Calculated properties

rock-salt ScC by WC → calculated Eg 0.00 eV [measured: band gap 0 eV (a metal, no gap)]